Calculations on the reaction Ru(acac)2(CO)2* → Ru(acac)2(CO)* + CO* on Ru(0001) precovered with 7.5 O per nm² (1.59 nm² cell, acac: acetylacetonate) with harmonic transition-state theory on rev-vdW-DF2 (remark: this method missed its lab check on clean surfaces' barriers; any barrier to entering the layer is left out; may be too fast, as any rise to the separated fragments isn't counted) yield a log10 of the unblocked reaction probability per gas-surface encounter at 300 °C (no blocking by the layer) of 0.0.